Computed values

Crystal, Space group, Case, Method, Remark, Result
N-substituted m-phase Hf0.5Zr0.5O2 (P21/c) with an anion-site N fraction of 3.12% and a compensating O-vacancy fraction of 1.56%, -, "epitaxial constraint: polar phase (001), biaxial strain 0%, orientation of lowest energy for this phase, 1 SQS, Hf16Zr16O61N2", r2SCAN+rVV10, -, average Bader charge per Hf atom 2.70 e; average Bader charge per Zr atom 2.67 e; average Bader charge per O atom -1.35 e; average Bader charge per N atom -1.73 e
gaseous SiH3(NCO), -, -, PBE0-D3(BJ), -, Si-L bond length (L bound through H) 1.480 Å; Si-L bond length (L bound through N) 1.706 Å; intrinsic atomic orbital charge on the central Si 0.83 e; Q_Bader of the central Si 2.85 e
fourth transition state in the aqueous cleavage of the Sn-O bond of Sn(CH3)(OH)2-OSn(OH)2CH3 (a cluster model of a tin-oxo resist) by HF2⁻ with NH4⁺, -, "3 further explicit waters, etchant at 1 mol/L, its parts already together, a path on which the metal first binds the new group; at this point: Sn-O breaks", ωB97M-V/SMD//B3LYP-D4, -, Wiberg bond order (WBO) of the tin–oxygen bond to the leaving group 0.04; IAO charge on the central Sn atom 1.89 e; charge of the departing O atom in the intrinsic atomic orbital basis -0.90 e
gamma-TiAl, -, -, r2SCAN, not checked against measurements, ballistic conductance per unit area across the (001) plane 0.707 ×10¹⁵ S/m²; ballistic conductance per unit area across the (100) plane 0.838 ×10¹⁵ S/m²; ballistic conductance per unit area across the (110) plane 0.852 ×10¹⁵ S/m²; ballistic conductance per unit area across the (101) plane 0.838 ×10¹⁵ S/m²; ballistic conductance per unit area across the (111) plane 0.853 ×10¹⁵ S/m²; orientation-averaged ballistic conductance per unit area 0.827 ×10¹⁵ S/m²
gas-phase dissociative ionization e⁻ + WCl5(NHMe) → WCl5⁺ + NHMe + 2 e⁻, -, -, PBE0-D3(BJ)//ωB97X-D3(BJ), not checked against measurements, 0 K thermochemical threshold energy 10.74 eV
"2L WSe2 (R-type, AbA BcB → AbA CaC sliding)", -, "stacking notation starts at the bottom, capitals mark anions", LDA, not checked against measurements; the LDA lacks long-range dispersion, interlayer BE 12.55 meV Å⁻²
gas-phase reaction CH2C(NH2)NH2 → CH2C(NH)NH2 + H, -, -, RPBE//PBE0-D3(BJ), -, reaction enthalpy at 298 K 328.9 kJ/mol
amorphous indium gallium zinc oxide with an atomic ratio of In:Ga:Zn = 5:1:6, -, "Zn atom (neighbours O at 1.92, 1.94, 1.97 and 2.03 Å; nearest metal Zn at 2.89 Å; 2.39 Å from the defect) at interstitial H (charge +1; as a hydroxyl; nearest metals Zn at 2.4 Å, Zn at 2.6 Å, In at 2.7 Å, In at 2.9 Å and Zn at 3.0 Å)", r2SCAN, such values missed their lab check; a learned potential made the glass, QCC C_Q for Zn-67 13.0 MHz; quadrupole asymmetry parameter η 0.76
alpha-Ge, -, "complex of a substitutional Sn dopant and a substitutional C dopant (SnGe–CGe), at the measured lattice, charge 0, atom: C with 3 Ge at 2.08 Å and 1 Sn at 2.27 Å, part of the defect", PBEsol ΔSCF on r2SCAN geometries, "such values missed their lab check; one k-point can split like atoms by about 0.3 eV; less sure, as charge may have moved towards the hole", C 1s core-level binding energy shift relative to substitutional C on the Ge site in charge state 0 -0.16 eV
gas-phase reaction of CpNi(η³-C3H5) with AlH3 to give CpNiH and AlH2(CH2CHCH2), -, -, ωB97M-V//ωB97X-D3(BJ), "not checked against measurements; part of the path wasn't followed, so the barrier may be higher", "ΔH_TS (T = 298 K, triplet, step 1/2, rel. to separated reactants) -53.8 kJ/mol"
zinc blende SiGe, -, "substitutional Hg impurity at the Si site (HgSi), alloy with ordered site occupancy, spin-only moment 1 μ_B at charge state -1, 0 μ_B at charge state -2", HSE06, such energies were too low in their lab check, "vertical PL energy, conduction band electron captured by the defect at q = -1 0.33 eV; vertical photoionisation energy for electron release from charge state -2 0.57 eV; vertical emission energy for radiative hole capture at charge state -2 0.52 eV; vertical absorption energy for exciting a valence band electron to the defect at charge -1 0.76 eV"
EtCOOH adsorbed on bare anatase TiO2(101), -, "intact molecule, surface coverage 0.86 nm^-2", RPBE-D3//r2SCAN+rVV10, -, "E_slab+ads − E_slab − E_ads,free -1.10 eV"
amorphous Ta3N5 network, -, "reaction Ta-N + H2O → Ta-OH + H-N of one molecule with one Ta-N bond, one bond selected for low E_TS, r = 2.06 Å, CN(attacked Ta) = 6 N, CN(leaving N) = 3 Ta, θ(Ta–N–Ta) = 103° and 119° relative to the bond", r2SCAN+rVV10, a learned potential made the glass; other bonds change too; the attacked bond doesn't fully break, ΔZPE‡ relative to the separated gas molecule and glass host -0.02 eV; ZPE correction to the reaction energy (from the gas-phase molecule and pristine glass) 0.09 eV
NbAs, I41md, "free-standing (112) slab, 0.45 nm thick,, 4 atomic layers thick, inequivalent surfaces, Nb termination on top, current in the [11-1] direction at 300 K", PBEsol on rescaled r2SCAN geometries, "not checked against measurements; gapped, so only thermal carriers conduct and the value is very unsure", G_ball/W 0.201 G₀/nm; ballistic electrical conductance divided by cross-section area 0.0347 ×10¹⁵ S/m²; (G_bal/A)/(G_bal/A)_bulk 1.07; fraction of bulk conductivity at the same constant scattering time 0.642
ScAl7N8, Cm, "substitutional Co impurity at the Al site (CoAl), ordered alloy, Wyckoff position 2a, coordinated by 4 N at an average distance of 1.91 Å", r2SCAN with HSE06 band edges, this method missed its lab check, minimum stable charge q_min -2 e
"Y-doped layered hexagonal GaN (8.33% of cation sites, layers held flat)", -, "wz (0001) in-plane lattice, ε_∥ = 0%, 1 SQS, Ga44Y4N48", LDA, not checked against measurements, "energy difference from the wurtzite film, E − E_film(wurtzite) 505.8 meV per formula unit"
wurtzite AlN, P63mc, "substitutional Ru impurity at the Al site (RuAl), spin magnetic moments of 1 and 0 μB in charge states +2 and +1, respectively", HSE06 + one-dimensional multiphonon theory, "from an extrapolated curve; other routes probably dominate; such values missed their lab check badly, and real capture can be far faster", "σ_p(T = 300 K) for direct multiphonon capture of a hole at a defect of charge +1 3.2e-22 cm²; σ_p(T = 150 K) for direct multiphonon capture of a hole at a defect of charge +1 4e-23 cm²; σ_p(T = 450 K) for direct multiphonon capture of a hole at a defect of charge +1 8.6e-22 cm²; direct multiphonon rate coefficient for hole capture at T = 300 K into the defect with initial charge q = +1 3e-15 cm³/s; thermal activation energy of σ_p near 300 K, hole capture by the defect in charge state +1 0.07 eV"
InMe3 adsorbed on bare hexagonal La2O3(0001), -, "coverage 0.83 per nm², intact", r2SCAN+rVV10, -, net Bader charge of the adsorbate -0.10 e; vacuum level shift upon adsorption 0.24 eV
β-Si3N4, P63/m, "substitutional O impurity at the N site (ON), -2 charge state, spin-1/2, at the N site with 3 Si neighbors at an average distance of 1.74 Å, near-C1 symmetry", HSE06, this charge is never the stable one, total net spin on nitrogen atoms 0.26 electrons; total net spin on oxygen atoms 0.05 electrons; total net spin on silicon atoms 0.68 electrons
single Ga atom inserted into an organosilicate glass network (SiCOH) with a 2:3 ratio of methyl groups to Si atoms, -, Fermi energy at midgap, HSE06 on r2SCAN geometries, not checked against measurements; the glass is a bond-switching model, ground-state charge state 1 e
rutile TiO2 with 2 La for Ti and 1 Mo for Ti in 8 formula units, -, "lowest arrangement found, stress-free, space group P1, the ideal rutile cell's axes a ≤ b", PBEsol on r2SCAN+rVV10 geometries, not checked against measurements; the rutile cell is partly reconstructed, mean Z*_aa(Mo) 6.30 e; mean Born charge of molybdenum in the b direction 6.52 e; average Born effective charge of Mo along the c axis 7.20 e; mean Z*_aa(O) -2.48 e; mean Born charge of oxygen in the b direction -2.43 e; average Born effective charge of O along the c axis -2.62 e
"one iridium atom on an unsupported 1T-HfS2 monolayer with two sulfur vacancies, one on each side, at the closest possible distance", -, -, RPBE on r2SCAN+rVV10 geometries, the same calculation in r2SCAN+rVV10 missed its lab check, "E_sheet + E_free atom − E_sheet+atom at the most stable site 7.27 eV; transition-state energy relative to the isolated atom, for passage through the sheet -5.14 eV; energy of the most strongly bound site measured from the adatom state on the pristine sheet -3.14 eV; transition-state energy for passing through the sheet, relative to an adatom on the pristine sheet -1.01 eV"
wurtzite Al0.75Sc0.25N alloyed with Ga at 8.33% of the cation sites, -, "film orientation (0001), +3% biaxial strain, single quasi-random Al32Sc12Ga4N48 supercell, mono-domain", r2SCAN+rVV10, not checked against measurements, stiffness matrix element C11 295 GPa; stiffness matrix element C12 122 GPa; stiffness matrix element C13 123 GPa; stiffness matrix element C33 185 GPa; stiffness matrix element C44 120 GPa
OSG network (SiCOH) of composition Si30C10O55H30 with a third as many CH3 groups as silicon atoms, -, "one HCl molecule, most stable site in a single supercell, center 2.44 Å from the nearest unperturbed host atom, shortest guest–host distance d(H–O) = 1.92 Å, static", r2SCAN+rVV10, the glass is a bond-switching model, largest harmonic wavenumber of the guest species with the host immobilized 2670 cm^-1; 2nd largest harmonic wavenumber of the guest species with the host immobilized 510 cm^-1; 3rd highest harmonic frequency of the guest (host atoms fixed) 390 cm^-1; harmonic vibrational frequency of the guest's 4th highest mode with the glass atoms frozen 90 cm^-1; harmonic vibrational frequency of the guest's 5th highest mode with the glass atoms frozen 80 cm^-1
gas-phase DEA channel MoBr2(CO)2 + e⁻ → MoBr2(CO)⁻ + CO, -, -, B2GP-PLYP-D3(BJ)//ωB97X-D3(BJ), not checked against measurements, 0 K thermochemical threshold energy -0.55 eV
amorphous SiO2 with 4.1 OH per nm², -, "etch step (*O)2SiF2 + CHF3(g) → (*O)SiF3 + *OCHF2 (CHF3 breaking the Si-O back bond; once the site has reacted with 1 HF), at the Si that starts bonded to F at 1.57, F at 1.58, O at 1.60 and O at 1.61 Å, whose 1.61 Å bond breaks, 1.45 nm² cell", transition-state theory on HSE06-D3(BJ)//r2SCAN+rVV10, "r2SCAN+rVV10 missed its lab check on barriers; one patch of a glass that a learned potential made; one site of one small amorphous model; the saddle may be that of another motion; the surface is metastable, as it has a lower form", log10 of the reaction rate per free site in s⁻¹ from the gas phase at 1 Torr and 25 °C -37.4; log10 of the reaction rate per free site in s⁻¹ from the gas phase at 1 Torr and 250 °C -20.8; log10 of the reaction rate per free site in s⁻¹ from the gas phase at 1 Torr and 600 °C -11.7; log10(k/s⁻¹) for barrier crossing from the adsorbed state at 25 °C -31.8; log10(k/s⁻¹) for barrier crossing from the adsorbed state at 250 °C -13.2; log10(k/s⁻¹) for barrier crossing from the adsorbed state at 600 °C -3.3
"vacancy-compensated Nd-doped ZrO2 (monoclinic, P21/c) with 6.25% Nd on cation sites and 1.56% vacancies on O sites", -, "fully relaxed Zr30Nd2O63 supercell, one special quasi-random structure", r2SCAN+rVV10, -, "tr(ε^S)/3 (static, relative) 20.2; lowest eigenvalue of the clamped static dielectric tensor 16.7; intermediate principal static dielectric constant at constant strain 21.2; largest principal static dielectric constant at fixed strain 22.7"
bare RuAl(110), -, "Br atom (bonded to 2 Ru of the surface) of reacted TiBr4 (split into Br3Ti (on Al and Ru) and Br (on Ru)), coverage 1.00 per nm²", r2SCAN ΔSCF on r2SCAN+rVV10 geometries, "its lab check passed, but had no case like this; other products may be lower", "binding energy of the Br 3d5/2 photoemission line (zero at the Fermi level, calibrated using one measured line) 68.91 eV"
substitutional P on the Se site of freestanding single-layer Janus WSSe (2H phase), -, -, HSE06, depends on the cell's size; such values missed their lab check, donor level (+/0) above E_v -0.24 eV; donor ionization energy (+/0) 2.47 eV; ε(+1/0) − E_vac -6.05 eV
gaseous W(OH)3, -, name: trihydroxotungsten, ωB97M-V//ωB97X-D3(BJ), a ground state's spin is unsure, energy change of the cation on relaxation from the neutral geometry -1.49 eV; change in anion energy upon geometry optimization from the neutral structure -0.15 eV
clean W(110) surface, -, "inhibitor layer of FC6H4NH2 (bound by FC6H4NH2 → C6H5NF* + ½ H2), 1.48 nm² periodic slab model", rev-vdW-DF2//r2SCAN+rVV10, r2SCAN+rVV10 missed its lab check on layers' densities and losses, "saturation coverage, until sites run out or further molecules gain over 2.0 eV less than the first 2.7 molecules per nm²"
GaAs (space group F-43m) doped with 6.9×10²⁰ cm⁻³ Ge occupying 3.12% of the As sublattice, -, "without spin-orbit coupling, periodic arrangement of neutral dopant atoms, undoped bulk r2SCAN cell dimensions", r2SCAN, not checked against measurements, cell volume times rms matrix element of the dopant potential between valence states separated by 0.55 Å⁻¹ and lying 0.27 eV from the band edge 75 eV Å³